DFT-PBEsol predicts that the O adatom on the (111) surface of cobalt (No. 225) (unreconstructed, with the B step (close-packed, with a triangular microfacet), on the vicinal (332) surface with terraces 11.3 Å wide, one O per 7.3 Å of step, with O at the step, in an fcc hollow, bonded to 2 Co of the step's edge and 1 Co of the terrace) has an O site moment, m(O) of 0.1 Bohr magnetons.
DFT-r2SCAN gives In-site Si adjacent to In-site Be in indium phosphide (charge 0, Cs symmetry, local vibrational mode: the 6th highest of 12 found about its light atoms) (remark: further local modes may be missing; the cell may be too small) a Δω_harm (²⁸Si→³⁰Si at defect Si) of -0.7 cm⁻¹.
DD-PBE0 on HSE06 geometries gives Hf-site Zr adjacent to O-site C in o-hafnium oxide (No. 29) (charge +1, spin 1/2, on the O site with 4 Hf at a mean 2.18 Å, about C1 symmetry, nucleus: Zr with 7 O at 1.97 to 2.80 Å and 1 C at 2.25 Å, part of the defect, 2.25 Å from the atom with the most spin) (remark: the electron may be partly the host's own; the isotropic part lacks core polarization) a ⁹¹Zr anisotropic hyperfine coupling constant b (A∥ = a + 2b) of -0.48 MHz.
LAK on r²SCAN geometries predicts that an O atom (bonded to 2 In and 1 Zn; 2.97 Å from the defect) at an O vacancy (charge 0; the missing O was bonded to 3 In and 1 Zn; nearest metals In at 2.0 Å, In at 2.1 Å, Zn at 2.5 Å, In at 2.7 Å and Zn at 2.9 Å) in amorphous In-Ga-Zn oxide (In:Ga:Zn = 3:1:1) (remark: such values missed their lab check; a learned potential made the glass; it may ionize in a larger cell) has a ¹⁷O quadrupole coupling constant (C_Q) of 4.20 MHz.
r²SCAN + spin-orbit coupling + Boltzmann transport with a constant mean free path gives SnCuCa (No. 44) (r2SCAN structure, axes a < c < b) (remark: the same calculation in r2SCAN missed its lab check; so anisotropic that a polycrystal's value can lie far from the mean) a nH(295 K) from the magnitude of the mean Hall coefficient of 1.54 ×10²² cm⁻³ and a Hall-effect mobility at 295 K per nm of carrier mean free path of 1.49 cm² V⁻¹ s⁻¹.
DFT-r2SCAN predicts that a Zn atom (bonded to 4 O; 3.94 Å from the defect) at two interstitial H from a split H2 (charge 0; as one H on metal and a hydroxyl; the metals nearest to either H are Zn at 1.6 Å, Zn at 1.7 Å, Zn at 2.5 Å, Zn at 2.5 Å and In at 2.7 Å) in amorphous In-Zn mixed oxide with a molar In-to-Zn ratio of 1:3 (remark: such values missed their lab check; a learned potential made the glass; includes a lasting rearrangement of the glass) has a C_Q(⁶⁷Zn) of -19.0 MHz and a ηQ of 0.71.
r²SCAN+rVV10 predicts that BCl3 on β-Si3N4(0001) with 6.0 Si-H and 6.0 NH per nm² (coverage 0.67 per nm², intact) has an adsorbate net charge from Bader analysis of -0.08 e and a vacuum-level change caused by the adsorbate of 1.03 eV.
r²SCAN + T-matrix and Boltzmann transport gives Be on Ga's site in β-Ga2O3 (C2/m) (tetrahedral Ga site, charge +1, no free-carrier scattering, averaged over directions) (remark: this method missed its lab check on dopants that give free carriers; the defect's scattering is probably a little low) a lattice thermal conductivity at 300 K for a defect concentration of 1 × 10¹⁷ cm⁻³ of 18.7 W/m·K, a lattice thermal conductivity (LTC) with 1 × 10^18 defects/cm^3 at T = 300 K of 18.6 W/m·K, a kL (300 K, defect conc. 1e19 cm⁻³) of 18.0 W/m·K, a κph (T = 300 K, N_def = 1 × 10²⁰ cm⁻³) of 14.0 W/m·K and a phononic thermal conductivity at 300 K with 1 × 10²¹ defects per cubic centimetre of 7.04 W/m·K.